* B-N bond hydrolysis (aq) of the BN cluster model B(NH₂)(OH)-NHB(NH₂)₂, associative reaction in pure water with 3 more waters included explicitly: LC-ωPBE-D3(BJ)/SMD//B3LYP-D4 (remark: this method missed its lab check; the change with temperature is unreliable) log10 of the Eyring rate constant per bond (s⁻¹) in pure water at 80 °C -0.3, log10 of the Eyring rate constant per bond (s⁻¹) in pure water at 160 °C 0.3
* Si–F bond cleavage in Si(OH)₃-F by H2O in aqueous solution, associative reaction in pure water with 6 more waters included explicitly: PBE0-D3(BJ)/SMD//B3LYP-D4 (remark: this method missed its lab check; the change with temperature is unreliable) log10 of the Eyring rate constant per bond (s⁻¹) in pure water at 80 °C 2.2, log10 of the Eyring rate constant per bond (s⁻¹) in pure water at 160 °C 2.2
* aqueous oxidation of the Si-Si bond of SiH-Si under the dimer of a nine-atom cage cut from Si(100) and capped with H (a cluster model of silicon) by peracetic acid, 3 extra explicit H2O, [etchant] = 1 M, multistep oxidation pathway: LC-ωPBE-D3(BJ)/SMD//B3LYP-D4 (remark: this method missed its lab check; the change with temperature is unreliable) common logarithm of the transition-state theory (TST) rate per bond per second in 1 molar etchant at 80 °C -7.8
* the aqueous oxidation of the Al-N bond of Al(OH)2(H2O)-NH2 (a cluster model of AlN) by Br2, 3 further explicit waters, etchant at 1 mol/L, multistep oxidation: LC-ωPBE-D3(BJ)/SMD//B3LYP-D4 (remark: this method missed its lab check; the change with temperature is unreliable; the metal has fewer neighbors than in many solids, so may react far more easily than its film; the metal may hold too few waters; ωB97M-V's barriers on metals are below measured ones) common logarithm of the transition-state theory (TST) rate per bond per second in 1 molar etchant at 80 °C -3.6
* breaking of the Si-O bond in a cluster model of SiGe, SiH₂(GeH₃)-OH, on reaction with HF₂⁻ in the aqueous phase, plus 3 explicit H2O, etchant conc. 1 M, proceeding associatively: ωB97M-V/C-PCM//B3LYP-D4 (remark: this method missed its lab check; the change with temperature is unreliable; rough, as its top isn't a saddle) common logarithm of the transition-state theory (TST) rate per bond per second in 1 molar etchant at 80 °C 3.3
* In(OH)₂(H₂O)–NHIn(OH)₂(H₂O) + H₃O⁺(aq) (In–N acid hydrolysis, InN cluster model), reactants plus 3 explicit H2O, etchant conc. 1 M, hydrolysis route: ωB97M-V/C-PCM//B3LYP-D4 (remark: this method missed its lab check; the change with temperature is unreliable; the metal has fewer neighbors than in many solids, so may react far more easily than its film; the metal may hold too few waters; ωB97M-V's barriers on metals are below measured ones; forms with a further bridge, which can be much lower, were left out) common logarithm of the transition-state theory (TST) rate per bond per second in 1 molar etchant at 80 °C 1.2, common logarithm of the transition-state theory (TST) rate per bond per second in 1 molar etchant at 160 °C 3.5
* aqueous cleavage of the Si-H bond of Si(OH)₃-H by HF₂⁻ with NH₄⁺, with 3 extra water molecules treated explicitly, 1 mol L⁻¹ preassembled etchant, via an associative pathway: LC-ωPBE-D3(BJ)/SMD//B3LYP-D4 (remark: this method missed its lab check; the change with temperature is unreliable) log₁₀(k_TST/s⁻¹) per bond (80 °C, [preassociated etchant] = 1 M) 1.3
* Ta–O bond cleavage in TaO(OH)₂-OTaO(OH)₂ (a cluster model of Ta₂O₅) by HF in aqueous solution, 6 extra explicit H2O, [etchant] = 1 M, incoming ligand coordinates to the metal first: r2SCAN-D4/SMD//B3LYP-D4 (remark: this method missed its lab check; the change with temperature is unreliable; the metal has fewer neighbors than in many solids, so may react far more easily than its film; the metal may hold too few waters; ωB97M-V's barriers on metals are below measured ones; forms with a further bridge, which can be much lower, were left out) common logarithm of the transition-state theory (TST) rate per bond per second in 1 molar etchant at 80 °C 3.8